TiN(111), with a full layer of O in the places of the next N, after adsorbing 9.7 F per nm², removal of one surface atom as TiF(g), A = 0.93 nm² per surface cell
functional: r2SCAN+rVV10
remark: not checked against measurements; a rebuilt layer, which a real surface needn't reach; an upper bound
energy cost of removal at the easiest site found, with any ligands abstracted from the surface: 7.91 eV

a 5-atom Ru cluster on Si(111), with one CH3 on each top Si atom, lowest form found, unreacted with the surface
functional: PBEsol
remark: the same calculation in r2SCAN+rVV10 missed its lab check
energy per metal atom referenced to the bulk phase of the metal: 3.45 eV
average binding energy per atom of the supported cluster, free-atom reference (positive = bound): 4.32 eV

amorphous InGaZnO4, O atom (bonded to 1 In, 1 Ga and 3 Zn; 2.61 Å from the defect) at an O vacancy holding two H (charge 0; as two H on metals; the missing O was bonded to 1 Ga and 3 Zn; nearest metals Zn at 1.7 Å, Zn at 1.9 Å, Zn at 2.5 Å, Ga at 3.1 Å and In at 3.4 Å)
functional: HSE06 on r2SCAN geometries
remark: such values missed their lab check; a learned potential made the glass; the sign means little, as η is near 1
¹⁷O quadrupole coupling constant (C_Q): -2.32 MHz

interstitially incorporated Mo in amorphous Ni$_{50}$Ta$_{50}$, relaxed from the largest voids, site-averaged
functional: r2SCAN
remark: a learned potential made the glass
atoms-in-molecules (AIM) charge on Mo at the saddle of the easiest diffusion jump: -0.24 e
Mo Bader volume in the transition state for the lowest-barrier migration hop: 16.7 Å3
Mo magnetic moment at the saddle point of the easiest hop: 0.0 μB
distance between Mo and the closest neighboring atom at the saddle point of the lowest-barrier jump: 2.42 Å